Simulation summary

reduced-density amorphous InGaZnO₄ (ρ = 4.75 g cm⁻³), O atom (bonded to 1 In, 1 Ga and 2 Zn; 3.30 Å from the defect) at an O vacancy (charge 0; the missing O was bonded to 1 In, 2 Ga and 1 Zn; nearest metals Ga at 1.6 Å, In at 2.1 Å, Ga at 2.2 Å, Zn at 2.5 Å and Ga at 2.9 Å) | HSE06 on r2SCAN geometries (remark: such values missed their lab check; a learned potential made the glass) | ¹⁷O quadrupole coupling constant (C_Q) 2.56 MHz